Simulation summary

niobium monosulfide (NbS) [I4_1md] by r²SCAN -> formation energy -1.1 eV per atom
Ni3O4Sr [P4/mmm] by HSE (remark: doubtful: it includes the strain energy of another functional's geometry) -> formation energy -1.6 eV per atom
CdFe2Ti [P4/mmm] by WC (remark: doubtful: it includes the strain energy of another functional's geometry) -> formation energy 0.0 eV per atom
F6GeLiRb [P312] by r²SCAN -> formation energy -3.0 eV per atom
Ni2Sn2Sr [I4/mmm] by HSE -> formation energy -0.4 eV per atom
LaO9ScY4 [Cm] by SevenNet-0 (machine-learned potential) -> formation energy -3.5 eV per atom
Au2Ba3P4Zn2 [P-3m1] by GGA-PBEsol -> formation energy -0.8 eV per atom
Ag3In2 [P-3m1] by GGA-PBEsol -> formation energy 0.0 eV per atom
Cu3Pd3Sn2 [Pmmm] by WC (remark: doubtful: it includes the strain energy of another functional's geometry) -> formation energy -0.3 eV per atom
ScTaMoIr [F-43m] by WC -> formation energy -0.5 eV per atom
Ge2HfSi2Ti3 [Pm] by rev-vdW-DF2 -> formation energy -0.7 eV per atom
hafnium ditelluride (HfTe2) [P6_3mc] by r²SCAN (remark: doubtful: it includes the strain energy of another functional's geometry) -> formation energy -1.0 eV per atom